First-principles data

At the DFT (PBEsol) level, Al_{In} (site 1 of 2) in Au₄In₃Sb [I4/mmm] (1-in-12 replacement) shows a substitutional energy of -0.1 eV. According to r2SCAN meta-GGA, Bi_{In}× in RbInBiH [R3m] (32-atom host supercell) (remark: doubtful: a label or description may not fit the structure that was computed) has a mean outward displacement of first-shell atoms from the defect site of 0.100 angstrom. At the DSH level, Ta_{Ag} in chalcopyrite AgInS₂ [I4̄2d] (1-in-10 replacement) shows a maximum local spin moment of 1.240 μ_B. At the HSE06 hybrid DFT level, Te_{Se} (site 1 of 3) in a sheet of GaSe (1-in-18 replacement) shows an E_vac − E_VBM of 6.0 eV. According to HSE06 hybrid DFT, Zr₂MgTi₅Ru₄ [I4/mmm] (mid pair) (remark: doubtful: it includes the strain energy of another functional's geometry) has an energy change ΔE on forming the pair from isolated defects of 0.036 eV. According to DFT (PBEsol), PtAg [P4/nmm] has an average volume per atom of 16 Å³/atom. According to r2SCAN meta-GGA, Ag₈Au₂Sn₂Bi₃Sb [Fmm2] has an average DOS within approximately ±0.4 eV of the Fermi level of 0.338 states/eV per atom. At the DFT (PBEsol) level, Ga substituting for Al in MnAl12 [Im-3] (1 in 24) shows a substitutional energy of 0.0 eV. At the DFT (PBEsol) level, Ag2CdSnTeS2Se [Cm] shows a computed band gap of 0.0 eV. According to HSE06 hybrid DFT, a (100) slab of NiS₂ (~9 Å thick, outermost S replaced by Se) has a computed band gap of 0.0 eV. According to SCAN, Hf substituting for W in W2B [I4/mcm] (1 in 16) has an average DOS within approximately ±0.4 eV of the Fermi level of 0.469 states/eV per atom. According to DFT-LDA, V_{Cd}× in CdAl₂SnO₆ [R3] (40-atom host supercell) has a total spin magnetic moment of the cell of 2 μ_B and a maximum local spin moment of 0.378 μ_B. At the HSE06 hybrid DFT level, Ti2TaP [Cmcm] shows a Debye temperature from elastic wave velocities of 465.9 K. According to rev-vdW-DF2, the (101) surface plane of L10 VRh (film 6.5 angstroms in thickness) has a work function of 5.0 eV. At the DFT (PBEsol) level, N_{O} (site 3 of 3) in LaLuSc₂O₆ [Imm2] (1-in-18 replacement) shows a total spin magnetic moment of the cell of 1 μ_B and a maximum local spin moment of 0.651 μ_B. According to DFT (PBEsol), Ta₃W₂C₅ [Immm] has a Debye temperature from elastic wave velocities of 556.5 K. According to TM, Cr_{Al} in NiAl₂O₄ [I4₁/amd] (1-in-8 replacement) has an average DOS within approximately ±0.4 eV of the Fermi level of 0.400 states/eV per atom, a spin polarisation of the electronic states near the Fermi level of -94.33 %, a total spin magnetic moment of the cell of 11 μ_B and a maximum local spin moment of 2.803 μ_B. At the DFT-LDA level, the (101̄0) surface plane of ScAgSn [P6₃mc] (film 11.8 angstroms in thickness) shows an average DOS within approximately ±0.2 eV of the Fermi level of 0.574 states/eV per atom. At the r2SCAN+SOC level, the (11-20) surface of MgScPd4Sn2 [R-3m] (4.6 Å film) shows an average DOS within approximately ±0.2 eV of the Fermi level of 0.534 states/eV per atom. At the HSE06 hybrid DFT level, the (110) surface of Y2CuGa [Fm-3m] (4.9 Å film) shows a computed band gap of 0.0 eV. According to DFT (PBEsol), Ge₅Si [P2₁] has a minimum optical phonon frequency ω_min at the Γ point (imaginary modes negative) of 52.55 cm^-1. According to r2SCAN meta-GGA, La substituting for Ba (14-fold site) in Ba5P4 [Cmce] (1 in 20) has a substitutional energy of 0.3 eV. According to r2SCAN+D3(BJ)-ATM, a neutral Zn vacancy in CaMgZn2Al2 [P-3m1] (36-atom cell, from the pure elements) has a defect formation energy of 1.3 eV. At the r2SCAN meta-GGA level, Hf₂Ti₃Si₄ [P2₁/c] shows an average DOS within approximately ±0.4 eV of the Fermi level of 0.562 states/eV per atom.